DFT results

Crystal	Symmetry	Method	Calculated band gap [eV]
MgCdPt4Ga2	Cmmm, orthorhombic	HSE06	0.00